Simulation summary

A Sr_Ta center in L12 TaRh₃ in Pm3̄m, cubic (site fraction 1/8) was studied in r²SCAN+SOC (remark: doubtful), where its substitution energy E_sub equals 3.21 eV.
Within PET-OMat-S (machine-learned potential), a Gd_Ca center in CaF₂ in Pnma, orthorhombic (site fraction 1/8) is found to have a substitution energy E_sub of 1.63 eV.
the (110) Cs₂TcBr₆ surface in Fm3̄m, cubic (thickness t = 7.4 Å) was studied in DFT-HSE06, where its workfunction equals 5.78 eV.
Within DFT-PBEsol, Zr₂N₂O in I4/mmm, tetragonal (remark: doubtful: it relaxed to a cell whose proportions differ from the given one's by over 8%) is found to have a volume per atom of 17.6 Å³ per atom.